At the DFT-PBEsol level, the (11-20) surface of CdSe2Zn (space group R3m) (6.2-Å-thick slab) shows an ionization energy of 5.65 eV. According to DFT-HSE06, substitutional antimony on the selenium site in a sheet of PtS4Se2Sn2 (1/6 substitution) (remark: doubtful) has an ionization energy of 6.03 eV. At the DFT-PBE level, the (100) surface of rutile SnO2 (space group P42/mnm) (12.1 Å film) shows an ionization energy of 7.98 eV. As measured, SnO2 (P42/mnm) has an ionisation energy of 7.9 eV (valence band maximum relative to vacuum). According to DFT-r2SCAN, an isolated sheet of AlGa3N4 has an ionization energy of 5.53 eV. At the DFT-r2SCAN level, an isolated sheet of CdO3P shows an ionization energy of 7.84 eV. According to DFT-r2SCAN, the (110) surface of 3C-CSi (H-terminated 12.4 Å slab) has an ionization energy of 5.27 eV. At the HSE06@PBE level, the (10-10) surface of wurtzite MgTe (space group P6_3mc) (12.0-Å-thick slab) shows an ionization energy of 6.31 eV. At the DFT-PBE level, the (110) surface of Ge2Sb2Te5 (space group P-1) (10.1 Å film) shows an ionization energy of 4.63 eV. According to DFT-PBEsol, the (11-20) surface of GaInN2 (space group R3m) (6.7-Å-thick slab) has an ionization energy of 5.43 eV. At the HSE06@PBE level, an isolated sheet of MoSe2Te2W (space group Cm) (1-layer-thick film) shows an ionization energy of 5.02 eV. According to DFT (LDA), the (010) surface of TiO2 (space group Pnma) (9.2 Å film) has an ionization energy of 7.64 eV. Experimentally, TiO2 (anatase, I41/amd) has an ionisation energy of 7.3 eV (valence band maximum relative to vacuum). According to DFT-PBE, the (10-11) surface of GaInO3 (space group R-3) (8.6-Å-thick slab) has an ionization energy of 6.40 eV. At the DFT (LDA) level, the (11-20) surface of AsGaInSb (space group R3m) (6.4-Å-thick slab) shows an ionization energy of 4.98 eV. At the DFT (LDA) level, the (100) surface of Al2As2In3Sb3 (space group Imm2) (8.9-Å-thick slab) shows an ionization energy of 4.80 eV. At the SCAN level, the (010) surface of As2B3Sb (space group Imm2) (20.9-Å-thick slab) shows an ionization energy of 4.86 eV. At the DFT-PBEsol level, the (11-20) surface of Mg2SSe (space group R-3m) (3.8-Å-thick slab) shows an ionization energy of 5.36 eV. At the SCAN level, a sheet of Sn2GeSe6 (space group C2/m) (1 layer) shows an ionization energy of 6.11 eV. According to HSE06@PBE, the (010) surface of MgO3Sn2 (space group P2_1/m) (8.0-Å-thick slab) has an ionization energy of 5.31 eV. At the HSE06@PBE level, the (100) surface of BO4Sb (space group I-4) (7.2-Å-thick slab) shows an ionization energy of 7.86 eV. According to DFT-PBEsol, the (0001) surface of alpha-quartz O2Si (space group P3_121) (5.5-Å-thick slab) has an ionization energy of 8.29 eV. When O2Si (amorphous) is measured, the ionisation energy is 9.4 eV. According to HSEsol, the (001) surface of monoclinic HfO2 (space group P21/c) (10.4 Å film) (remark: doubtful: the cells may differ in a second way, such as a distortion that only some of them made, so their differences needn't come from the stated change) has an ionization energy of 8.24 eV. At the DFT (LDA) level, an isolated sheet of Hf3S3SeTe2 (space group P31m) (1-layer-thick film) (remark: doubtful) shows an ionization energy of 5.10 eV. According to HSEsol, the (11-20) surface of Hg2SSe (space group P3m1) (4.3-Å-thick slab) has an ionization energy of 6.10 eV. At the DFT-r2SCAN level, the (11-20) surface of Hg4SeTe4Zn (space group R3m) (4.5-Å-thick slab) shows an ionization energy of 5.29 eV. According to DFT-PBE, an isolated sheet of Ge2HSi2 has an ionization energy of 4.38 eV. According to PBEsol+SOC, the (010) surface of AlAs2Ga3P2 (space group Cm) (9.9-Å-thick slab) has an ionization energy of 5.22 eV. At the rSCAN level, the (100) surface of AgF2Li (space group Pmn2_1) (6.3-Å-thick slab) shows an ionization energy of 6.63 eV. According to r2SCAN+D3(BJ), an isolated sheet of MoSSe (space group P3m1) (N = 3 layers) (remark: doubtful) has an ionization energy of 4.82 eV. According to DFT-r2SCAN, the (11-20) surface of CuPt-ordered GaInSb2 (space group R3m) (6.8-Å-thick slab) has an ionization energy of 4.82 eV. According to BLYP, the (11-20) surface of As2CaCd2 (space group P-3m1) (4.5-Å-thick slab) has an ionization energy of 4.47 eV. According to DFT (LDA), a film with its surfaces parallel to the (110) planes of BN (approximately 9 Å thick, with Al on the outermost B sites) has an ionization energy of 3.10 eV. According to r2SCAN+D3(BJ), the (110) surface of zincblende InN (7.1-Å-thick slab) has an ionization energy of 5.47 eV.